Simulation summary

fluorinated (-111) surface of monoclinic HfO<sub>2</sub> with 18.3 F atoms per nm², surface Hf atom (bonded to 3 O, 4 F and H; 2.2 Å below the adsorbate-free surface's top heavy atom) beside intact adsorbed ZnEt2, adsorbate coverage of 0.76 per nm² / r2SCAN ΔSCF on r2SCAN+rVV10 geometries (remark: its lab check passed, but had no case like this; the surface is metastable, as it has a lower form; a bond of the surface opens; less sure for a transition metal in a compound) / initial-state contribution to the substrate-referenced hafnium 4f7/2 binding-energy shift 0.70 eV